DFT results

SiO₂ on biaxially strained Si₀.₅Ge₀.₅(001) (in-plane lattice constant of Si), Si dangling bond (backed by two Si and one Ge, a centre of the Pb family) with N in place of the Si near the interface, z = 0.9 Å into Si₀.₅Ge₀.₅, with z = 0 at interface 1 by HSE06 (remark: one site in one model; one charge is only metastable; this method missed its lab check) -> trap energy E_T − E_V for the 0/-1 transition, with respect to the Si₀.₅Ge₀.₅ valence band 1.36 eV, trap energy E_T − E_V for the 0/-2 transition, with respect to the Si₀.₅Ge₀.₅ valence band 1.23 eV, trap energy E_T − E_V for the -1/-2 transition, with respect to the Si₀.₅Ge₀.₅ valence band 1.10 eV